Simulation summary

Compound, System, Functional, Remark, Result
amorphous indium-gallium oxide (1:5 In:Ga), "Ga atom (bonded to 5 O; 3.01 Å from the defect) at an O vacancy holding one H (charge -1; as H on metal; the missing O was bonded to 1 In and 3 Ga; nearest metals Ga at 1.5 Å, Ga at 2.1 Å, Ga at 2.1 Å, In at 2.3 Å and In at 3.5 Å)", r2SCAN meta-GGA, "such values missed their lab check; a learned potential made the glass; metals trap two of the electrons, and in HSE06 such forms are almost never as stable as charge +1", ⁷¹Ga quadrupole coupling constant (C_Q) 11.6 MHz; asymmetry parameter η of the electric field gradient tensor 0.74
a-InGaZnO₄ (cooling rate 270 K/ps), "Ga atom (bonded to 5 O at 1.81 to 2.12 Å), non-defective cell, melt-quench realization 4", HSE06 on r2SCAN geometries, "such values missed their lab check; a learned potential made the glass; the sign means little, as η is near 1", ⁷¹Ga quadrupole coupling constant (C_Q) -21.7 MHz